crystal & system & theory & remark & contact hyperfine coupling to the Zn-67 nucleus [MHz] & ⁶⁷Zn hyperfine coupling Axx (smallest-magnitude principal value) [MHz] & intermediate-magnitude ⁶⁷Zn A-tensor principal component [MHz] & largest-magnitude principal component of the zinc-67 hyperfine interaction [MHz] \\
\hline
amorphous Ga-Zn-O with Ga:Zn = 1:5 & Zn atom (neighbours O at 1.89, 1.91, 1.99 and 2.05 Å; nearest metal Zn at 2.85 Å; 6.27 Å from the defect) at an O vacancy holding one H (charge 0; as H on metal; the missing O was bonded to 1 Ga and 3 Zn; nearest metals Ga at 1.7 Å, Zn at 2.2 Å, Zn at 2.3 Å, Zn at 2.7 Å and Zn at 3.3 Å) & r2SCAN meta-GGA & not checked against measurements; a learned potential made the glass; it may ionize in a larger cell; the isotropic part lacks core polarization; this form is never the stable one in HSE06 & 14.1 & 13.1 & 13.5 & 15.7 \\
a-InGaZnO4 (cooling rate 270 K/ps) & Zn atom (neighbours O at 1.90, 2.01 and 2.06 Å; nearest metal Ga at 2.78 Å; 1.9 Å from the defect) at an O vacancy (charge +1; the missing O was bonded to 1 In and 3 Zn; nearest metals In at 1.6 Å, Zn at 1.9 Å, Zn at 2.3 Å, Zn at 2.4 Å and Ga at 3.6 Å) & HSE06 on r²SCAN geometries & not checked against measurements; a learned potential made the glass; the isotropic part lacks core polarization; this form is never the stable one in HSE06 & 140 & 132 & 134 & 153 \\